Within r2SCAN+rVV10, monoclinic Nb2 Pd1 Se6 [C2/m, no. 12] is found to have a ⟨dNN⟩ (Se site, 3-fold coordination) of 2.597 Å.
NiWSe4 [P2/c] was studied in r²SCAN, where its ⟨dNN⟩ (Se site, 3-fold coordination) equals 2.467 Å.
Within r2SCAN+rVV10, Hf2TiSe6 [C2/m] is found to have a ⟨dNN⟩ (Se site, 3-fold coordination) of 2.631 Å.
Within r²SCAN, monoclinic Al1 Bi1 Se2 [C2/c, no. 15] is found to have a ⟨dNN⟩ (Se site, 3-fold coordination) of 2.541 Å.